Computed values

cubic Laves phase EuIr₂ by PBE → total magnetic moment per atom 2.08 μB/atom
RuSi₃P₃ (space group Cm) by r²SCAN → total magnetic moment per atom 0.00 μB/atom
BaAg₂PbS₄ (space group I222) by r²SCAN → total magnetic moment per atom 0.00 μB/atom
Li₃VH₆ (space group R3̄) by r²SCAN → total magnetic moment per atom 0.00 μB/atom
GdNi2Ir3 (space group P6/mmm) by r²SCAN → total magnetic moment per atom 1.14 μB/atom
BaRu2C2 (space group I4/mmm) by r²SCAN → total magnetic moment per atom 0.00 μB/atom
Zr₆Al₇B₁₆ (space group P3̄m1) by r²SCAN → total magnetic moment per atom 0.00 μB/atom
Cs2SrBi3 (space group P63/mmc) by PBE → total magnetic moment per atom 0.00 μB/atom
Al₃BC₃ (space group P6₃/mmc) by r²SCAN → total magnetic moment per atom 0.00 μB/atom
LuYO₂Cl₂ (space group Pmmn) by r²SCAN → total magnetic moment per atom 0.00 μB/atom
K3Co2O3(PO4) (space group P1) by PBE → total magnetic moment per atom 0.00 μB/atom
AgZr₂Se₄ (space group P2/m) by r2SCAN+rVV10 → total magnetic moment per atom 0.00 μB/atom
Nb₉Se (space group P4/m) by r2SCAN+rVV10 → total magnetic moment per atom 0.00 μB/atom
Li₄Mn₃Ge₂P₆ (space group C222) by r²SCAN → total magnetic moment per atom 0.28 μB/atom
Co₅Se₄I₂ (space group P4̄m2) by r2SCAN+rVV10 → total magnetic moment per atom 0.00 μB/atom
UO₃ (space group P4/mbm) by r²SCAN → total magnetic moment per atom 0.00 μB/atom
Y₃Rh₈B₈ (space group C222) by PBE → total magnetic moment per atom 0.00 μB/atom
Cs2NaTlH6 (space group Fm-3m) by r²SCAN → total magnetic moment per atom 0.00 μB/atom
UNpTi (space group P-6m2) by r²SCAN → total magnetic moment per atom 0.00 μB/atom
CuBr2 (space group I-42d) by r2SCAN+rVV10 → total magnetic moment per atom 0.00 μB/atom
Na3Fe6O10 (space group P1) by r2SCAN+U → total magnetic moment per atom 1.11 μB/atom
Zr₃Pd₄Bi₄ (space group P4̄3m) by PBE → total magnetic moment per atom 0.00 μB/atom
TaNiB (space group Cmcm) by r²SCAN → total magnetic moment per atom 0.00 μB/atom
K₃Mn₂Br₇ (space group P6₃) by r2SCAN+U+rVV10 (remark: the magnetic order is undecided) → total magnetic moment per atom 0.42 μB/atom